First-principles data

orthorhombic BiMnSe2Br (space group Pnma) | HSE06 (remark: not the ground state) | magnetic moment per atom: 1.00 μB/atom
monoclinic Ga2MnBaGe (space group P2/m), In_Ga, on 1 of 12 sublattice sites | PET-OMat-S (machine-learned potential) | energy of substitution: 0.43 eV